First-principles data

compound	system	method	N(E) within ~0.2 eV of E_F [states/eV per atom]
1T-TiSe₂	isolated sheet, 3 layers	PBEsol	0.307
InSb	thin film exposing the (100) face, about 12 Å thick	r2SCAN	0.319